DFT results

Formula	Symmetry	System	Method	Remark	DOS within ~0.2 eV of EF [states/eV per atom]
(10-10)-oriented IrGa2 surface	P-62m	12.3 Å film	GAM	-	0.471
(001)-oriented MgLa2 surface	Cmcm	11.4 Å film	PBEsol	doubtful: the cells may differ in a second way, such as a distortion that only some of them made, so their differences needn't come from the stated change	1.191
(010)-oriented Pt4Pd3 surface	Immm	7.8 Å film	LDA	-	1.894
Mg2Ag2In	P4/mbm	-	HISS	doubtful	0.198
(010)-oriented Pd5CuGa6 surface	Cmmm	13.0 Å film	HISS	-	0.256
(101)-oriented Pt4Pd5Ge4 surface	I4/m	11.1 Å film	HSE06	-	0.294
(11-20)-oriented Hf6CN2 surface	P-31m	11.1 Å film	r2SCAN+SOC	-	0.796
(001)-oriented CaRu4Sn6 surface	I-42m	9.8 Å film	LDA	-	0.781